First-principles data

HfSeTe (P3m1) (P = 2 GPa) was studied in DFT (LDA), where its density of states at the Fermi level equals 0.283 states/eV per atom and its mean magnitude of the group velocity on the Fermi surface equals 4.447 10⁵ m/s. ordered HgS0.25Se0.75 (P3m1) was studied in PET-OMAD-S (machine-learned potential), where its mean atomic volume equals 27.9 Å³ per atom. Within DFT (LDA), PbGe (F-43m) (under biaxial strain of +2.25% in the (110) plane) is found to have a computed energy band gap of 0.00 eV. Cs2Bi2Fe2O7 (P-3m1) was studied in DFT (r2SCAN), where its magnetic moment equals 0.00 μB per atom. Within DFT (r2SCAN), Cd2MnSeTe2 (Imm2) (-3% biaxial (001) strain at constant perpendicular cell length) is found to have a highest spin moment of any atom of 4.253 Bohr magnetons. Within DFT (PBEsol), Y2ScInN4 (I-4m2) is found to have a directionally averaged hole effective mass (harmonic mean) of 0.418 m₀, a Hill shear modulus of 108.4 GPa, a Hill-averaged Young's modulus of 270.3 GPa, an elastic constant C11 of 322.0 GPa and an elastic constant C12 of 93.31 GPa. Within PBE+D3(BJ), AlB7Sb8 (P-6m2) is found to have a ΔEf of 0.92 eV per atom. Within DFT (PBE), 4H-SiC (P6_3mc) is found to have a computed energy band gap of 2.40 eV. Measurements on it find a band gap of 3.26 eV (4H, indirect).